Simulation summary

- SbGa3P2As2 in R3m: PET-OMAD-S (machine-learned potential) lowest optical phonon at the zone centre (negative if imaginary) 18.11 cm⁻¹